Relaxed structures from a DFT study of Zr(NMe2)4 adsorbed on aminated monoclinic HfO2(001), with 3.8 bridging NH2 and 3.8 bridging OH per nm²

They can include metastable forms and reference structures, such as a clean host or a free molecule. Learned potentials proposed many of the starting structures, and made any amorphous part.

A slab (C8H48Hf32N12O64Zr), relaxed in r2SCAN+rVV10 with the first 40 atoms held:
165
Lattice="10.179 0 0 0 10.3684 0 0 0 36" pbc="T T F"
H 4.284 1.05 5.001
H 9.373 1.047 5
H 4.287 6.232 5
H 9.374 6.232 5.001
H 3.098 2.048 5.49
H 8.188 2.046 5.488
H 3.101 7.231 5.486
H 8.187 7.23 5.488
N 3.767 1.36 5.815
N 8.857 1.359 5.814
N 3.769 6.543 5.813
N 8.856 6.543 5.814
O 4.429 3.962 6.258
O 9.518 3.962 6.258
O 4.428 9.146 6.258
O 9.518 9.146 6.258
H 0.518 0.019 6.366
H 5.608 0.019 6.365
H 0.519 5.203 6.365
H 5.607 5.203 6.369
O 1.145 0.739 6.639
O 6.234 0.739 6.64
O 1.146 5.925 6.638
O 6.234 5.923 6.642
Hf 2.993 4.974 7.156
Hf 8.082 4.974 7.157
Hf 2.992 10.159 7.157
Hf 8.082 10.158 7.157
Hf 5.071 2.413 7.383
Hf 10.161 2.412 7.382
Hf 5.071 7.597 7.383
Hf 10.16 7.596 7.383
O 1.775 3.385 7.637
O 6.864 3.384 7.637
O 1.775 8.568 7.637
O 6.864 8.569 7.637
O 3.574 1.24 8.471
O 8.664 1.239 8.471
O 3.574 6.424 8.47
O 8.663 6.423 8.471
O 4.041 3.897 8.765
O 9.127 3.896 8.775
O 4.044 9.081 8.768
O 9.125 9.084 8.781
O 0.776 1.692 9.332
O 5.875 1.694 9.334
O 0.781 6.875 9.329
O 5.867 6.882 9.331
Hf 2.465 2.772 9.646
Hf 2.465 7.961 9.649
Hf 7.559 2.775 9.663
Hf 7.548 7.968 9.664
Hf 4.719 0.211 10.112
Hf 9.779 0.227 10.118
Hf 4.696 5.405 10.1
Hf 9.782 5.409 10.11
O 1.314 4.298 10.36
O 6.416 4.304 10.354
O 1.317 9.493 10.35
O 6.431 9.494 10.384
O 3.141 1.328 11.031
O 3.128 6.514 11.037
O 8.212 6.524 11.046
O 8.204 1.334 11.089
O 3.616 3.838 11.303
O 8.715 3.828 11.337
O 3.629 9.018 11.308
O 8.719 9.037 11.35
O 5.432 0.847 12.034
O 0.333 0.866 12.023
O 0.326 6.048 12.015
O 5.427 6.035 12.006
Hf 2.051 10.125 12.244
Hf 2.041 4.943 12.25
Hf 7.153 4.95 12.251
Hf 7.177 10.147 12.329
Hf 4.273 2.394 12.679
Hf 4.3 7.582 12.696
Hf 9.377 7.609 12.727
Hf 9.359 2.382 12.761
O 0.871 3.466 13.038
O 5.98 3.456 13.005
O 0.918 8.617 12.994
O 6.023 8.618 12.998
O 2.699 1.274 13.566
O 2.716 6.453 13.587
O 7.808 6.457 13.603
O 7.782 1.286 13.734
O 3.185 3.934 13.859
O 8.252 3.941 13.895
O 3.194 9.107 13.852
O 8.323 9.154 13.968
O 4.934 1.83 14.703
O 4.963 7.008 14.725
O 10.062 6.981 14.74
O 10.038 1.84 14.792
Hf 6.696 2.785 14.949
Hf 1.698 7.915 14.947
Hf 6.789 7.929 14.949
Hf 1.696 2.742 14.964
Hf 3.765 0.191 15.158
Hf 3.754 5.396 15.183
Hf 8.851 5.391 15.193
Hf 8.884 0.261 15.477
O 5.633 4.493 15.617
O 0.551 9.59 15.608
O 5.613 9.617 15.588
O 0.519 4.453 15.704
H 6.259 5.209 15.933
H 6.206 10.341 15.923
H 1.151 5.171 15.981
H 1.159 10.291 15.956
O 2.356 1.19 16.063
O 2.326 6.392 16.12
O 7.415 6.36 16.126
O 7.173 1.216 16.258
N 2.997 3.795 16.484
N 3.015 8.987 16.509
N 8.052 3.743 16.562
N 7.991 8.922 16.553
H 3.719 3.149 16.796
H 8.904 3.257 16.829
H 8.687 8.232 16.814
H 3.671 8.278 16.816
H 2.506 4.104 17.315
H 2.505 9.282 17.335
H 0.327 2.696 17.352
H 7.718 4.263 17.367
H 7.489 9.134 17.409
N 9.471 0.849 17.703
H 1.346 1.38 17.893
C 0.355 1.82 18.006
H 5.284 9.633 17.981
Zr 7.283 1.719 18.335
H 4.528 4.681 18.279
H 0.573 9.61 18.276
N 5.413 2.757 18.502
H 4.111 1.084 18.612
H 6.263 4.694 18.597
H 9.042 9.341 18.645
C 9.816 10.098 18.594
H 9.634 4.294 18.684
H 3.312 2.63 18.824
C 5.334 4.167 18.826
C 4.238 2.082 19.037
H 0.259 2.178 19.037
H 6.067 8.386 18.957
C 5.684 9.42 18.974
N 6.717 10.365 19.345
H 9.987 0.092 19.618
N 8.21 3.061 19.635
C 9.094 4.202 19.627
H 4.842 9.438 19.683
H 8.536 5.141 19.788
H 5.13 4.324 19.898
H 4.29 1.973 20.135
H 9.848 4.144 20.427
H 7.665 9.013 20.664
C 7.248 10.031 20.652
H 8.051 0.343 20.941
H 6.698 2.263 20.886
C 7.51 2.998 20.91
H 7.056 3.965 21.169
H 6.47 10.075 21.429
H 8.184 2.717 21.733

A slab (C8H48Hf32N12O64Zr), relaxed in r2SCAN+rVV10 with the first 40 atoms held:
165
Lattice="10.179 0 0 0 10.3684 0 0 0 36" pbc="T T F"
H 4.284 1.05 5.001
H 9.373 1.047 5
H 4.287 6.232 5
H 9.374 6.232 5.001
H 3.098 2.048 5.49
H 8.188 2.046 5.488
H 3.101 7.231 5.486
H 8.187 7.23 5.488
N 3.767 1.36 5.815
N 8.857 1.359 5.814
N 3.769 6.543 5.813
N 8.856 6.543 5.814
O 4.429 3.962 6.258
O 9.518 3.962 6.258
O 4.428 9.146 6.258
O 9.518 9.146 6.258
H 0.518 0.019 6.366
H 5.608 0.019 6.365
H 0.519 5.203 6.365
H 5.607 5.203 6.369
O 1.145 0.739 6.639
O 6.234 0.739 6.64
O 1.146 5.925 6.638
O 6.234 5.923 6.642
Hf 2.993 4.974 7.156
Hf 8.082 4.974 7.157
Hf 2.992 10.159 7.157
Hf 8.082 10.158 7.157
Hf 5.071 2.413 7.383
Hf 10.161 2.412 7.382
Hf 5.071 7.597 7.383
Hf 10.16 7.596 7.383
O 1.775 3.385 7.637
O 6.864 3.384 7.637
O 1.775 8.568 7.637
O 6.864 8.569 7.637
O 3.574 1.24 8.471
O 8.664 1.239 8.471
O 3.574 6.424 8.47
O 8.663 6.423 8.471
O 4.04 3.896 8.767
O 9.127 3.896 8.771
O 4.046 9.083 8.766
O 9.126 9.084 8.778
O 0.773 1.7 9.338
O 5.874 1.693 9.334
O 0.777 6.882 9.335
O 5.868 6.88 9.331
Hf 2.467 2.771 9.65
Hf 2.466 7.963 9.649
Hf 7.559 2.773 9.66
Hf 7.549 7.967 9.661
Hf 4.714 0.214 10.113
Hf 9.782 0.224 10.117
Hf 4.696 5.404 10.101
Hf 9.784 5.405 10.107
O 1.328 9.508 10.338
O 1.325 4.307 10.35
O 6.413 4.299 10.356
O 6.426 9.496 10.38
O 3.137 1.329 11.043
O 3.127 6.513 11.036
O 8.215 6.521 11.041
O 8.203 1.333 11.089
O 3.623 3.832 11.315
O 8.716 3.825 11.324
O 3.631 9.018 11.301
O 8.716 9.033 11.34
O 0.326 0.848 12.032
O 5.431 0.854 12.038
O 0.317 6.023 12.021
O 5.427 6.036 12.004
Hf 2.043 4.937 12.248
Hf 7.152 4.946 12.249
Hf 2.057 10.128 12.244
Hf 7.171 10.146 12.314
Hf 4.281 2.398 12.704
Hf 4.296 7.582 12.69
Hf 9.378 7.601 12.714
Hf 9.363 2.386 12.751
O 0.94 8.582 12.94
O 0.891 3.434 13.008
O 5.982 3.457 13.025
O 6.015 8.624 12.992
O 2.7 1.275 13.595
O 2.72 6.446 13.58
O 7.794 6.465 13.591
O 7.779 1.279 13.737
O 3.204 9.122 13.844
O 3.182 3.93 13.875
O 8.267 3.946 13.873
O 8.317 9.158 13.945
O 4.953 7.01 14.72
O 10.051 7.014 14.731
O 4.948 1.832 14.757
O 10.026 1.85 14.782
Hf 1.703 7.906 14.91
Hf 6.775 7.942 14.936
Hf 1.678 2.75 14.966
Hf 6.743 2.772 14.967
Hf 3.743 0.206 15.184
Hf 3.754 5.391 15.191
Hf 8.832 5.414 15.188
Hf 8.877 0.242 15.423
O 0.573 9.623 15.482
O 0.521 4.476 15.624
O 5.623 4.48 15.637
O 5.606 9.633 15.609
H 1.147 5.19 15.925
H 6.25 5.199 15.939
H 1.156 10.311 15.893
H 6.194 10.335 15.983
O 2.337 1.217 16.121
O 2.314 6.389 16.107
O 7.389 6.404 16.113
O 7.287 1.237 16.335
N 2.953 3.825 16.52
N 8.065 3.83 16.478
N 2.992 8.965 16.471
N 7.992 8.946 16.572
H 8.796 3.171 16.707
H 3.682 8.277 16.75
H 3.584 3.105 16.845
H 8.613 8.206 16.878
H 0.211 2.643 17.12
H 2.449 4.161 17.332
H 7.301 9.061 17.318
H 2.486 9.217 17.311
H 7.585 4.023 17.351
N 9.671 0.717 17.701
H 5.12 2.211 17.724
H 0.141 9.065 17.75
C 0.122 2.013 18.005
H 5.255 3.939 18.044
C 0.219 9.974 18.343
H 1.136 1.891 18.391
H 1.283 10.222 18.432
C 5.337 2.947 18.512
Zr 7.611 0.953 18.576
H 4.455 0.317 18.685
H 9.742 2.609 18.749
H 4.371 8.93 18.845
N 6.316 9.733 18.973
N 6.641 2.713 19.076
H 6.426 7.615 19.073
C 4.893 9.828 19.204
H 4.53 2.868 19.261
H 10.031 9.751 19.351
H 7.042 4.748 19.509
H 7.93 8.464 19.462
C 6.842 8.512 19.56
C 7.003 3.76 20.003
H 4.654 9.928 20.277
H 0.436 1.241 20.368
H 7.982 3.559 20.439
N 8.526 0.942 20.476
H 6.608 8.447 20.633
H 6.275 3.849 20.823
H 6.528 0.702 21.142
C 9.807 1.196 21.093
C 7.533 0.852 21.539
H 9.808 2.149 21.649
H 10.063 0.412 21.824
H 7.511 1.77 22.148
H 7.755 0.019 22.223

A slab (C8H48Hf32N12O64Zr), relaxed in r2SCAN+rVV10 with the first 40 atoms held:
165
Lattice="10.179 0 0 0 10.3684 0 0 0 36" pbc="T T F"
H 4.284 1.05 5.001
H 9.373 1.047 5
H 4.287 6.232 5
H 9.374 6.232 5.001
H 3.098 2.048 5.49
H 8.188 2.046 5.488
H 3.101 7.231 5.486
H 8.187 7.23 5.488
N 3.767 1.36 5.815
N 8.857 1.359 5.814
N 3.769 6.543 5.813
N 8.856 6.543 5.814
O 4.429 3.962 6.258
O 9.518 3.962 6.258
O 4.428 9.146 6.258
O 9.518 9.146 6.258
H 0.518 0.019 6.366
H 5.608 0.019 6.365
H 0.519 5.203 6.365
H 5.607 5.203 6.369
O 1.145 0.739 6.639
O 6.234 0.739 6.64
O 1.146 5.925 6.638
O 6.234 5.923 6.642
Hf 2.993 4.974 7.156
Hf 8.082 4.974 7.157
Hf 2.992 10.159 7.157
Hf 8.082 10.158 7.157
Hf 5.071 2.413 7.383
Hf 10.161 2.412 7.382
Hf 5.071 7.597 7.383
Hf 10.16 7.596 7.383
O 1.775 3.385 7.637
O 6.864 3.384 7.637
O 1.775 8.568 7.637
O 6.864 8.569 7.637
O 3.574 1.24 8.471
O 8.664 1.239 8.471
O 3.574 6.424 8.47
O 8.663 6.423 8.471
O 4.04 3.896 8.768
O 9.128 3.896 8.769
O 4.046 9.083 8.768
O 9.124 9.084 8.783
O 0.772 1.7 9.338
O 5.877 1.688 9.33
O 0.778 6.882 9.333
O 5.87 6.877 9.327
Hf 2.466 2.771 9.65
Hf 7.56 2.773 9.659
Hf 2.465 7.964 9.65
Hf 7.546 7.968 9.662
Hf 4.717 0.214 10.113
Hf 9.783 0.224 10.121
Hf 4.694 5.405 10.1
Hf 9.785 5.406 10.105
O 1.328 9.507 10.34
O 1.324 4.307 10.351
O 6.408 4.295 10.357
O 6.424 9.489 10.39
O 3.139 1.328 11.041
O 3.125 6.513 11.036
O 8.216 6.524 11.04
O 8.203 1.333 11.091
O 3.619 3.834 11.316
O 8.714 3.824 11.315
O 3.634 9.017 11.305
O 8.714 9.039 11.354
O 0.33 0.85 12.032
O 5.438 0.862 12.034
O 0.316 6.027 12.021
O 5.431 6.047 11.995
Hf 2.042 4.939 12.25
Hf 7.153 4.951 12.241
Hf 2.061 10.129 12.247
Hf 7.168 10.143 12.33
Hf 4.276 2.394 12.702
Hf 9.357 2.383 12.746
Hf 4.3 7.583 12.694
Hf 9.377 7.604 12.718
O 0.941 8.585 12.944
O 0.884 3.438 13.009
O 5.962 3.484 13.036
O 6.014 8.626 13.01
O 2.701 1.276 13.59
O 2.73 6.445 13.58
O 7.79 6.469 13.59
O 7.773 1.277 13.738
O 8.263 3.948 13.849
O 3.175 3.93 13.88
O 3.209 9.125 13.852
O 8.314 9.152 13.983
O 4.941 1.825 14.738
O 4.967 6.983 14.729
O 10.06 7.002 14.717
O 10.01 1.852 14.783
Hf 6.738 2.773 14.945
Hf 1.704 7.893 14.9
Hf 1.662 2.753 14.963
Hf 6.777 7.938 14.959
Hf 3.733 0.213 15.201
Hf 3.76 5.373 15.203
Hf 8.838 5.417 15.169
Hf 8.876 0.249 15.466
O 0.55 9.59 15.512
O 0.522 4.463 15.646
O 5.602 9.62 15.609
O 5.614 4.439 15.72
H 1.154 5.182 15.929
H 1.146 10.291 15.887
H 6.248 5.147 16.016
H 6.172 10.312 16.019
O 2.271 1.194 16.089
O 2.306 6.359 16.098
O 7.42 6.398 16.125
O 7.282 1.267 16.345
N 8.111 3.797 16.406
H 8.881 3.14 16.454
N 2.962 3.802 16.537
N 2.992 8.908 16.451
N 7.95 8.958 16.634
H 3.718 8.236 16.672
H 3.612 3.11 16.885
H 8.565 8.219 16.956
H 4.993 1.702 17.265
H 2.448 4.151 17.338
H 2.483 9.058 17.314
H 7.75 3.9 17.351
H 7.291 9.117 17.395
H 4.038 0.202 17.52
N 9.652 0.738 17.705
H 1.124 2.08 17.791
H 9.739 2.887 17.912
C 4.623 0.993 18.014
H 0.019 9.068 18.009
H 1.356 10.238 18.016
C 0.104 1.98 18.18
C 0.314 10.071 18.31
Zr 7.6 1.255 18.595
H 3.881 1.526 18.636
H 6.112 4.845 18.734
N 5.695 0.423 18.775
H 5.274 3.292 18.76
H 4.732 8.933 19.111
H 0.191 1.958 19.279
N 7.313 3.194 19.309
C 6.034 3.883 19.268
H 8.514 4.947 19.359
H 0.279 10.14 19.401
H 8.472 8.682 19.517
C 5.164 9.783 19.666
C 8.291 4.047 19.957
H 9.229 3.523 20.138
N 8.162 0.237 20.326
H 5.665 4.104 20.281
H 5.94 9.4 20.323
H 4.358 10.191 20.295
C 8.449 9.196 20.481
H 7.919 4.397 20.931
H 9.416 9.018 20.977
H 7.689 8.697 21.103
H 7.764 1.905 21.548
C 8.005 0.845 21.635
H 7.196 0.363 22.207
H 8.923 0.748 22.236
